DFT results

When TlMgGaI2Br4 in C2 (keeping the TlMgInI2Br4 lattice) is calculated with DFT (PBEsol), the calculated energy band gap is 1.8 eV.
When SnTi2CGe2 in I-4m2 is calculated with hybrid DFT (HSE06) (remark: doubtful: it relaxed to a cell whose proportions differ from the given one's by over 8%), the formation energy from the elements is 0.1 eV/atom.
When Cd5MgSe3Te3 in P3m1 is calculated with DFT (r2SCAN), the theoretical density is 5.267 g cm⁻³, the average nearest-neighbour interatomic distance is 2.687 Å, the lattice parameter a is 4.475 Å, the c-axis lattice parameter is 21.92 Å and the Mg-site bond length averaged over the 4 nearest neighbours is 2.718 Å.
We ran DFT (r2SCAN) on Ba4As2HBr in R-3m (+1.5% biaxial strain in the (0001) plane) and found that its out-of-plane strain ε_⊥ for the (0001) orientation is -2.685 %.
We ran DFT (r2SCAN) on CoPdNi2N in P4/mmm (remark: not the ground state; doubtful) and found that its formation energy from the elements is 0.0 eV/atom.
We ran DFT (LDA) on CsCuSe in Cmcm and found that its formation energy from the elements is -0.7 eV/atom.
We ran hybrid DFT (HSE06) on In2Ga2PAs3 in P3m1 and found that its atomic volume is 25 Å^3/atom.
When TaSnSe2 in P-6m2 (-2.25% [1-100] uniaxial strain, lateral dimensions fixed) is calculated with DFT (LDA), the density of electronic states g(E) within roughly 0.2 eV on either side of the Fermi level is 0.408 states/eV per atom and the Fermi-surface average of v_F is 5.084 10⁵ m/s.
When Ca2Bi2AlBO8 in Cm is calculated with DFT (r2SCAN) (remark: doubtful), the electron effective mass m* is 1.00 m_0.
We ran AM05 on kesterite Ag2ZnSiS4 and found that its atomic volume is 20 Å^3/atom.
When Al3In2P4Sb in P1 is calculated with evGW0@r2SCAN, the calculated energy band gap is 2.1 eV.
We ran SevenNet-0 (machine-learned potential) on CuAlSn2O6 in R3 (4 GPa) and found that its atomic volume is 11 Å^3/atom.
We ran CHGNet 0.3.0 (machine-learned potential) on MnRh in Pm-3m (under biaxial strain of +2.4% in the (110) plane) (remark: without LO-TO splitting) and found that its top zone-centre optical mode is 121 cm⁻¹.
We ran DFT (PBEsol) on ScCu4Cd in F-43m (keeping the ScCu4In lattice) (remark: without LO-TO splitting) and found that its top zone-centre optical mode is 308 cm⁻¹.
When strontium orthogermanate in I4/mmm (under biaxial strain of +1.5% in the (001) plane) is calculated with DFT (r2SCAN) (remark: without LO-TO splitting), the top zone-centre optical mode is 584 cm⁻¹.
We ran HSE06+D3(BJ) on CuAg7S4 in Cm (remark: doubtful: the cell and its end members may not have kept one structure) and found that its Cu2S–Ag2S mixing energy (C2/m endmembers as reference) is -4.518 meV/atom.